DFT results

compound & system & functional & remark & ⁷¹Ga quadrupolar coupling constant C_Q [MHz] \\
\hline
a-InGaZnO4 cooled at a rate of 3 × 10¹² K/s & Ga atom (bonded to 4 O; 2.83 Å from the defect) at interstitial H (charge -1; as H on metal; nearest metals In at 1.8 Å, Ga at 1.9 Å, Ga at 2.5 Å, Ga at 2.8 Å and In at 3.8 Å) & LAK on r2SCAN geometries & such values missed their lab check; a learned potential made the glass; usually not the lowest form at this charge; includes a lasting rearrangement of the glass & 15.7 \\